Within DFT-PBEsol, SrBaGeO4 (No. 19) is found to have a calculated minimum vertical gap between the valence and conduction bands of 4.06 eV and a calculated E_g^SOC of 4.05 eV.
NiSi4B28As30 (No. 8) was studied in DFT-r2SCAN, where its calculated minimum vertical gap between the valence and conduction bands equals 1.06 eV.
Al2Zn5Hg2Se6S4 (No. 115) was studied in DFT-HSE06, where its calculated minimum vertical gap between the valence and conduction bands equals 1.61 eV and its calculated E_g^SOC equals 1.51 eV.
CaTe (No. 216) (ISPIN = 1) was studied in r²SCAN+rVV10, where its calculated minimum vertical gap between the valence and conduction bands equals 3.44 eV.